Simulation summary

At the r²SCAN level, MgIr2Si [Fm-3m] shows an elongation of the Wulff shape of 1, a Wulff shape flatness of 1, a fraction of the Wulff shape covered by the predominant {hkl} family of 100 %, a weighted surface energy of the Wulff shape of 1.285 J/m2, a nanoparticle formation energy (size 5 nm) of -0.448 eV atom⁻¹ and a sphericity Ψ of the equilibrium particle shape of 0.91.
At the r²SCAN level, Ti3BiTe [P2_1/m, no. 11] shows a highest magnetic moment on any atom of 1.02 μ_B, a net magnetization of 0.00 T, a magnitude of the spin polarisation of the Fermi-level density of states of 0.00 % and a ferromagnetic stabilization energy relative to the lowest competing magnetic order of -19 meV per magnetic atom.
According to r²SCAN+rVV10, In3SbTe2 [Immm] has an elongation of the Wulff shape of 1.01, a Wulff shape flatness of 1.031, a weighted surface energy of the Wulff shape of 0.46 J/m2, a nanoparticle formation energy (size 5 nm) of -0.205 eV atom⁻¹ and a sphericity Ψ of the equilibrium particle shape of 0.89.
According to r²SCAN, a (001)-oriented surface of MgNb5B2 [I4/mcm, no. 140] has a surface energy of 1.57 J/m2.
At the HSE06 level, Ga2Te3 [Cc] shows a magnetic moment of 0.00 μB per atom.
According to HSE06+D3, HgCdO2 [C2/m, no. 12] has a calculated E_g of 2.06 eV.
According to r²SCAN, against HSE06's band edges, interstitial Fe in scheelite-type BaMoO4 [I41/a] has a donor transition level below the conduction band minimum of 1.05 eV, an acceptor ionization energy of 5.04 eV and a depth of the defect's deepest level from the nearer band edge of 2.55 eV.
According to HSE06, Mg4CdTe5 [P3m1, no. 156] has a calculated E_g of 2.44 eV.
According to r²SCAN, NdMn4Si2 [P4_2/mnm, no. 136] has a volume per atom of 16.8 Å³/atom.
According to r²SCAN, La2O2Te [I4/mmm, no. 139] (no spin) has a calculated E_g of 2.46 eV.
At the r²SCAN level, LaMg6Zn2 [P4/mmm] shows a formation energy from the elements of -0.16 eV atom⁻¹.
According to r²SCAN, a (01-18)-oriented surface of Ta6Zn7 [R-3m, no. 166] has a surface energy of 2.47 J/m2.
According to r²SCAN, Hf3P [P42/n] has a mass density of 12.47 g/cm³, an energy above the convex hull of competing phases of -38 meV per atom, a crystal binding energy relative to isolated atoms of 6.48 eV atom⁻¹ and a DOS at E_F of 0.54 per eV per atom.
According to r²SCAN, MoBe4Cd3Sn8P16 [I-4] has a modulus of elasticity in shear of 40 GPa and a Young's modulus of elasticity of 102 GPa.
According to HSE06, as a correction to r²SCAN, a (110)-oriented surface of Cu3TaSe2S2 [Cmm2, no. 35] (atoms: as cut) has a HSE06 ionization potential of 4.81 eV and an electron affinity (EA) from the HSE06 hybrid functional of 2.15 eV.
According to HSE06, NaY(PO4)F [C2/m, no. 12] has a magnetic moment of 0.00 μB per atom.
At the r²SCAN level, Nb8Rh23Ir [P4/mmm] shows a mass density of 11.85 g/cm³, an energy above the convex hull of competing phases of 6 meV per atom, a crystal binding energy relative to isolated atoms of 6.32 eV atom⁻¹ and a DOS at E_F of 0.53 per eV per atom.
According to r²SCAN+U, the Si interstitial in Ba6La2Fe4O15 [Cc, no. 9] (remark: with one Fe atom pushed out of its site, with the framework broken) has an E_bind (single Si interstitial) of 1.38 eV.
At the a hydrogen-like model (on r²SCAN+rVV10's band mass) level, a S-for-As substitution in InAs (remark: a hydrogen-like estimate) shows a depth of the deepest CTL from the closest band edge (HSE06 hybrid functional) of 0.00 eV and a HSE06 depth of the S donor level below the CBM of 0.00 eV.
According to HSEsol, ScGaO3 [C2/m, no. 12] has a magnetic moment of 0.00 μB per atom.
At the r²SCAN+rVV10 level, MgGa2SiN4 [Pmn2_1, no. 31] shows a calculated E_g of 3.59 eV.
According to r²SCAN, MnCo5Al2 [I4/mmm, no. 139] has an elongation of the Wulff shape of 1.024, a Wulff shape flatness of 1, a weighted surface energy of the Wulff shape of 2.39 J/m2, a nanoparticle formation energy (size 5 nm) of -0.075 eV atom⁻¹ and a sphericity Ψ of the equilibrium particle shape of 0.95.
According to r²SCAN+rVV10, a neutral Se vacancy defect in Bi4GeSe7 [P-3m1, no. 164] (Se-rich) has a formation enthalpy of 1.80 eV.
According to learned potential, on a structure that it relaxed and DFT didn't, a (0001)-oriented surface of Ba7Ru4O15Br2 [R-3m, no. 166] (slab: large) has a H adsorption energy from a machine-learned potential (geometry optimized with that potential, not DFT) of -0.78 eV, a MLIP adsorption energy of CH3 at the MLIP-relaxed geometry, without DFT relaxation of 0.93 eV and a H adsorption energy minus CH3 adsorption energy from a machine-learned potential (geometry optimised with that potential, not DFT) of -1.71 eV.
According to r²SCAN, a neutral Ba vacancy defect in BaPtAl6 [P4/mmm, no. 123] (Ba-rich) has a formation enthalpy of 3.27 eV.
According to r²SCAN, monoclinic WO2 has a formation energy from the elements of -2.10 eV atom⁻¹. When it is measured, the formation enthalpy is -589.5 kJ/mol (monoclinic, 298 K).
At the r²SCAN level, Tb2PbTe [I4_1/amd, no. 141] shows a mass density of 8.90 g/cm³, an energy above the convex hull of competing phases of -28 meV per atom and a DOS at E_F of 0.15 per eV per atom.
At the r²SCAN level, Hf2Os3Al [R-3m] shows a mass density of 16.04 g/cm³, an energy above the convex hull of competing phases of 185 meV per atom, a crystal binding energy relative to isolated atoms of 7.27 eV atom⁻¹ and a DOS at E_F of 0.78 per eV per atom.
According to r²SCAN, a (110)-oriented surface of CsCl-type LuZn has a work function Φ of 3.83 eV.
According to r²SCAN, a neutral Sc vacancy in Sc2PdCu [P4/mmm] (Sc-rich) has a formation enthalpy of 2.22 eV.
At the HSE06 level, AgPtSbS2 [Cmc2_1, no. 36] shows a calculated E_g of 0.72 eV.
At the r²SCAN+rVV10 level, a (001)-oriented surface of Ca3SiBr2 [Immm, no. 71] shows an ionization energy of 2.36 eV.